{"compound": "β-Si3N4(0001) with 6.0 OH and 6.0 NH per nm²", "system": "reaction C4H12NSi* + H2O → C4H13NOSi + H* at a full inhibitor layer of bis(dimethylamino)dimethylsilane (bound by SiMe2(NMe2)2 + H* → SiC4H12N* + C2H7N; 2.0 per nm²), 1.50 nm² cell", "method": "r2SCAN+rVV10", "remark": "the slab has a lower form", "d_TS(Si–O) of the bond formed in the reaction [Å]": 1.78, "d_TS(H–N) of the bond formed in the reaction [Å]": 1.22, "d_TS(H–O) of the bond formed in the reaction [Å]": 2.08, "d_TS(O–H) of the bond cleaved in the reaction [Å]": 1.27, "d_TS(Si–O) of the bond cleaved in the reaction [Å]": 1.83, "d_TS(N–H) of the bond cleaved in the reaction [Å]": 1.03}
{"compound": "α-cristobalite SiO2(101) with 4.9 single silanols per nm²", "system": "etch step (*CH2)2(*O)SiF + H2O(g) → (*CH2)(*O)SiF(OH) + *CH3 (H2O breaking the Si-C back bond; CH2 in place of two of the site's O neighbours), 1.63 nm² cell", "method": "r2SCAN+rVV10", "Si-O separation at the saddle point (bond formed in the reaction) [Å]": 1.78, "C-H separation at the saddle point (bond formed in the reaction) [Å]": 1.45, "r(O-H) at the TS, bond broken [Å]": 1.16, "r(Si-C) at the TS, bond broken [Å]": 2.25, "lower bound on the barrier's imaginary frequency along the reaction coordinate at the transition state [cm-1]": 1179}